Computed values

* BeCsAs (P-6m2): DFT (PBEsol) mean electron mass 0.33 m_e
* Zn4TeSe3 (P-43m): r2SCAN+D3(BJ)-ATM mean electron mass 0.13 m_e